Calculated properties

PBEsol predicts that LaPt3Au (space group Imm2) (remark: doubtful: the cell and its end members may not have kept one structure) has a ΔE<sub>mix</sub> vs. I4/mmm LaAu<sub>4</sub> and I4/mmm LaPt<sub>4</sub> of 11.07 meV atom⁻¹.